LaIr3Ge2 [P6/mmm, hexagonal], -1.5% axial strain in the [1-100] direction | MACE-MPA-0 (machine-learned potential) | V/N: 17.8 Å3/atom